{"formula": "α-cristobalite SiO2(101) with a single-silanol density of 4.9 nm⁻²", "case": "reaction O-SiH3* + AcOH → O-SiH2(OAc)* + H2 (co-reactant's ligand exchange; following O-H* + SiH3(NiPr2) → O-SiH3* + HNiPr2; the grafted Si is bonded to one O of the surface), in-plane supercell area of 1.63 nm²", "xc": "transition-state theory on HSE06-D3(BJ)//r²SCAN+rVV10 with a CCSD(T) cluster correction", "remark": "r2SCAN+rVV10 missed its lab check on barriers", "log10 of the reaction rate per free site (s⁻¹) from the gas phase at 1 Torr and 100 °C": -7.4, "log10 of the reaction rate per free site (s⁻¹) from the gas phase at 1 Torr and 200 °C": -5.9, "log10 of the reaction rate per free site (s⁻¹) from the gas phase at 1 Torr and 300 °C": -5.0, "log10 of the reaction rate per free site (s⁻¹) from the gas phase at 1 Torr and 400 °C": -4.3, "log10 of the rate constant (s⁻¹) for reaction from the adsorbed state at 100 °C": -6.1, "log10 of the rate constant (s⁻¹) for reaction from the adsorbed state at 200 °C": -2.5}
{"formula": "Si(110) surface with each topmost Si atom bonded to one H atom", "case": "etch step (*Si)SiF3 + HCl(g) → *SiH + SiClF3(g) (HCl breaking the last Si-Si back bond; once the site has reacted with 2 HF), simulation cell of 1.25 nm²", "xc": "transition-state theory on HSE06-D3(BJ)//r²SCAN+rVV10", "remark": "r2SCAN+rVV10 missed its lab check on barriers; a lower path may exist", "log10 of the reaction rate per free site in s⁻¹ from the gas phase at 1 Torr and 25 °C": -39.9, "log10 of the reaction rate per free site in s⁻¹ from the gas phase at 1 Torr and 250 °C": -21.7, "log10 of the reaction rate per free site in s⁻¹ from the gas phase at 1 Torr and 600 °C": -11.8, "log10 of the rate constant in s⁻¹ for reaction from the adsorbed state at 25 °C": -34.0, "log10 of the rate constant in s⁻¹ for reaction from the adsorbed state at 250 °C": -14.7}
{"formula": "Ge(100)-(2×1):H with one H per dimer atom", "case": "etch step (*Ge)2(*GeH)GeCl + HF(g) → (*Ge)2GeClF + *GeH2 (HF breaking the Ge-Ge dimer bond), simulation cell of 1.28 nm²", "xc": "transition-state theory on rev-vdW-DF2//r²SCAN+rVV10", "remark": "r2SCAN+rVV10 missed its lab check on barriers", "log10 of the reaction rate per free site in s⁻¹ from the gas phase at 1 Torr and 25 °C": -13.3, "log10 of the reaction rate per free site in s⁻¹ from the gas phase at 1 Torr and 250 °C": -6.2, "log10 of the reaction rate per free site in s⁻¹ from the gas phase at 1 Torr and 600 °C": -2.3, "log10 of the rate constant in s⁻¹ for reaction from the adsorbed state at 25 °C": -9.3, "log10 of the rate constant in s⁻¹ for reaction from the adsorbed state at 250 °C": 0.1, "log10 of the rate constant in s⁻¹ for reaction from the adsorbed state at 600 °C": 5.0}